Simulation summary

crystal, space group, theory, density of states within about 0.4 eV of the Fermi level [states/eV per atom]
Zn4CaGe3, No. 123, SCAN+rVV10, 0.192